## Cu$_3$Sn$_2$Ta$_2$O$_{12}$ in Pn$\bar{3}$
r2SCAN+U results
G: 107 GPa
E: 276 GPa

## cubic perovskite lead titanate
r²SCAN results
density: 8.26 g cm⁻³
E$_{hull}$ (compound itself excluded from the hull): 30 meV atom⁻¹
energy of cohesion: 5.72 eV atom⁻¹
experimental value: PbTiO3 (tetragonal perovskite, P4mm): density = 7.97 g/cm³

## NaBaZrSbO$_6$ in P4$_2$/mmc
r²SCAN results
G: 102 GPa
E: 255 GPa

## (010)-oriented CaCoSi$_2$ surface in Cmcm
RPBE results
RPBE-calculated nitrogen adsorption energy ΔE_N*: -0.84 eV

## Ni$_{11}$O$_{10}$ in P$\bar{3}$m1
r²SCAN results
G: 97 GPa
E: 251 GPa

## BaMn$_3$Co$_8$Ge$_3$As$_2$ in P4/nmm
r²SCAN results
remark: the magnetic order is undecided
magnetic moment per atom: 1.0 μB per atom

## NaSr$_3$CrRu$_2$ReO$_{16}$ in P$\bar{4}$m2
r²SCAN results
atomic volume: 16 Å³ per atom

## BiNi$_2$O$_6$ in P$\bar{3}$1m
r2SCANh results
calculated band-gap energy: 0.0 eV